Computed values

| crystal | space group | method | energy relative to the composition-weighted average of MgAl$_2$Se$_4$ and MgAl$_2$S$_4$ in their P$\bar{4}$2m forms [meV/atom] |
|---|---|---|---|
| monoclinic MgAl$_2$SeS$_3$ | Cm | LDA | 3.914 |